Calculated properties

K2TaNbO6 (space group Fm-3m) / GGA-PBE / calculated density: 5.726 g cm⁻³ / avg. NN distance rNN: 2.176 Å / a-axis lattice constant: 8.040 Å / average K-site bond length (3 nearest neighbors): 2.843 Å